r²SCAN predicts that a neutral native Ta interstitial (Ta_i) in orthorhombic tantalum pentoxide (space group Cmmm) (28-atom simulation cell, Ta-rich chemical potentials) has a defect formation enthalpy ΔH_f of 3.1 eV.
r2SCAN+D3(BJ) gives neutral Cu at an interstitial site (Cu_i) in 1T-tin diselenide (27-atom simulation cell, Se-rich chemical potentials) a defect formation enthalpy ΔH_f of 0.6 eV.
PBE predicts that a neutral Ca-site vacancy (V_Ca) in Hg-1223 (Cu3Ca2Ba2HgO8) (32-atom simulation cell, with respect to the elemental phases) (remark: doubtful) has a defect formation enthalpy ΔH_f of 7.3 eV.
LDA predicts that a neutral Se-site vacancy (V_Se) (site 1 of 4) in hexagonal Mo3WSe8 (space group P-6m2) (36-atom simulation cell, with respect to the elemental phases) (remark: doubtful: it includes the strain energy of another functional's geometry) has a defect formation enthalpy ΔH_f of 3.2 eV.
r²SCAN predicts that a neutral native Ge interstitial (Ge_i) in hexagonal-diamond germanium (48-atom simulation cell, with respect to the elemental phases) (remark: doubtful: it includes the strain energy of another functional's geometry) has a defect formation enthalpy ΔH_f of 3.8 eV.
PBE predicts that neutral H at an interstitial site (H_i) in monoclinic MoW3Si8 (space group C2/m) (36-atom simulation cell, with respect to the elemental phases) has a defect formation enthalpy ΔH_f of 1.4 eV.
PBEsol gives a neutral P-site vacancy (V_P) (site 2 of 3) in a sheet of AsP (36-atom simulation cell, P-rich chemical potentials) a defect formation enthalpy ΔH_f of 1.0 eV.
LAK predicts that a neutral As-on-S antisite defect (As_S) (next to 1 P) in tetragonal Na6AsPS8 (space group P-4) (32-atom simulation cell, with respect to the elemental phases) (remark: doubtful: it includes the strain energy of another functional's geometry) has a defect formation enthalpy ΔH_f of 2.5 eV.